According to r²SCAN on r²SCAN+rVV10 geometries, a free-standing (101) film of 6 cation layers cut from tetragonal (P42/nmc) Hf0.5Zr0.5O2 (indexed on a 3.6 × 3.6 × 5.2 Å cell, Hf and Zr in alternate planes, bare, doped with 2 Ga for Hf and 1 O vacancy per 45 Å² cell, dopants in the outermost cation layer) (remark: the same calculation in r2SCAN+rVV10 missed its lab check; the doped film is only metastable; the doped film is only metastable with the dopants in the middle) has a Ga segregation energy relative to the film center, negative when favorable of -0.679 eV per Ga.

According to RPBE on rescaled r²SCAN geometries, the N–vacancy complex in rhenium in P6₃/mmc, hexagonal (nitrogen uptake from gaseous N₂ at a site bordered by 5 Re, counting the cost of creating the vacancy) (remark: not checked against measurements) has a solution energy without ZPE correction of 2.79 eV and an energy of solution corrected for zero-point vibrations using r2SCAN frequencies of 2.82 eV.

At the harmonic transition-state theory on rev-vdW-DF2 level, the Si₂Cl₆* → 2 SiCl₃* step on the Ni/Si-terminated NiSi(111) surface at a precoverage of 6.9 CO per nm² (simulation cell of 1.16 nm² in the surface plane) (remark: this method missed its lab check on clean surfaces' barriers; the surface itself rearranges; only an estimate, as no saddle converged; may be too fast, as any rise to the separated fragments isn't counted) shows a log10(k_f/s⁻¹) at 200 °C of -14.8, a log10(k_f/s⁻¹) at 300 °C of -10.1, a log10(k_f/s⁻¹) at 400 °C of -6.8 and a log10 of the reactive sticking coefficient at 300 °C, neglecting site blocking by the layer of -22.5.

At the r²SCAN level, interstitial H in amorphous Ga-Zn-O with an Ga/Zn atomic ratio of 1/1 (number of atoms: 162, sample index: 2, Fermi level: CBM, reference: ½H₂) (remark: a learned potential made the glass; the activation energy is too high, to judge by measurements) shows an E_form,min + E_mig (long-range), charge +1 of 0.51 eV.

According to r²SCAN, the C_N–Be_B complex in cubic boron nitride (charge-state-specific ground-state geometry) (remark: the pair may not be bound; not checked against measurements) has an elastic dipole P at charge -2, Fermi level at the valence band maximum, with P_ij = P δ_ij (positive for expansion of the host) of 13.3 eV.

At the r²SCAN level, a Ga atom (bonded to 4 O at 1.83 to 1.94 Å) in amorphous indium gallium oxide with an atomic In:Ga ratio of 2:1 (quenched structure 7, no defects) (remark: such values missed their lab check; a learned potential made the glass) shows a ⁷¹Ga quadrupole coupling constant (C_Q) of 29.4 MHz and an asymmetry parameter η of the electric field gradient tensor of 0.76.

At the r²SCAN-D4//ωB97X-D3(BJ) level, the gas-phase dissociative ionization e⁻ + V(O)Et3 → VEt3 + O⁺ + 2 e⁻ (remark: not checked against measurements) shows a thermochemical threshold E_th(0 K) of 20.64 eV.

According to ωB97M-V/SMD//B3LYP-D4, the aqueous oxidation of the Si-H bond of Si(SiH3)(SnH3)(OH)-H (a cluster model of SiGeSn) by H2O2 (3 further explicit waters, etchant at 1 mol/L, one-step oxidation) (remark: this method missed its lab check) has an electronic energy of the transition state relative to the separated reactants (Si-O forms, H-O forms, Si-H breaks and O-O breaks) of 84.3 kJ/mol.

According to harmonic transition-state theory on optB88-vdW//rev-vdW-DF2, the surface reaction cyclo[C(CH₂)CHCHCHCH](ads) → cyclo[C(CH)CHCHCHCH](ads) + H(ads) on Rh(100) (remark: the same calculation in rev-vdW-DF2 missed its lab check on barriers) has a log10(k_f/s⁻¹) at 200 °C of 4.4, a log10(k_f/s⁻¹) at 300 °C of 5.9, a log10(k_f/s⁻¹) at 400 °C of 7.0, a log10 of the reverse rate coefficient in s⁻¹ per surface site at 300 °C, for unit coverages of the reacting species of 7.9 and a base-10 logarithm of the reactive sticking coefficient at 300 °C of 0.0.

At the ωB97X-D3(BJ) level, the ligand-exchange pathway from AlH₂Cl + BH₃ to AlH₃ + BH₂Cl in the gas phase shows a reaction entropy change ΔS at 298 K and a pressure of 1 bar of 0.4 J/(mol K) and a change in zero-point energy on reaction of -2.8 kJ mol⁻¹.

According to HSE06, the F_O–Al_Zr complex in HZO in Pc, monoclinic (polar orthorhombic phase, Hf and Zr in alternate (001) planes, charge -1, spin 1/2, on the O site with 1 Hf and 2 Zr at a mean 2.11 Å, about C1 symmetry, nucleus: Hf with 7 O at 2.05 to 2.28 Å, 3.29 Å from the atom with the most spin) (remark: hardly checked against measurements for such a metal; the isotropic part lacks core polarization) has a ¹⁷⁷Hf principal hyperfine coupling constant (smallest in magnitude) of -2.69 MHz, an intermediate-magnitude principal value of the ¹⁷⁷Hf hyperfine tensor of -12.7 MHz and a ¹⁷⁷Hf A-tensor eigenvalue of largest magnitude of -14.8 MHz.

According to r²SCAN, vanadium diffusing by the vacancy mechanism in iridium monosilicide in Pnma, orthorhombic (at an Ir lattice site with a paired Ir vacancy, cell axes ordered b < a < c) has a QTAIM charge of V in the ground-state configuration of 1.14 e, a V magnetic moment in the lowest-energy configuration of 1.33 μB, a ΔV_rel (ground state) of -4.4 Å³, a nearest vanadium-silicon separation in the lowest-energy state of 2.45 Å and a nearest vanadium-iridium separation in the lowest-energy state of 2.71 Å.

At the r²SCAN+rVV10 level, a surface O atom (bonded to 2 Ga, and to B of the adsorbate; 0.9 Å above the adsorbate-free surface's top heavy atom) beside reacted B2H6 (split into B2H5 (on O) and H (on Ga)) on bare (010)-oriented β-Ga₂O₃ surface (0.73 nm⁻² coverage) (remark: the surface is metastable, as it has a lower form; other products may be lower) shows a d_min(O–Ga) of 1.94 Å, a largest bond length d(O–Ga) of 2.01 Å and a bond length between surface O and adsorbate B of 1.39 Å.

At the r²SCAN on r²SCAN+rVV10 geometries level, a free-standing (110) film of 6 cation layers cut from rutile (P42/mnm) TiO2 (2×1 cell, bare, doped with 2 La for Ti and 1 O vacancy per 38 Å² cell, dopants in the outermost cation layer) (remark: the same calculation in r2SCAN+rVV10 missed its lab check) shows an energy of segregation from the slab's innermost layers (negative when energetically favourable) of -0.304 eV per La.

According to RPBE//rev-vdW-DF2, atomic C adsorbed on Ir(211) precovered with 9.1 CO per nm² (1.09 nm² cell) (remark: the same calculation in rev-vdW-DF2 missed its lab check on clean surfaces) has a formation energy relative to CH₄(g) and H₂(g) of 2.13 eV and a weakening of adsorption relative to the clean surface (positive if weaker) of 0.55 eV.

According to RPBE + defect scattering theory, N at a vacancy of Ni near Ni on Al's site in nickel monoaluminide in Pm3̄m, cubic (remark: not checked against measurements) has a residual resistivity per atomic percent in the dilute limit of 17.2 μΩ cm per at.%.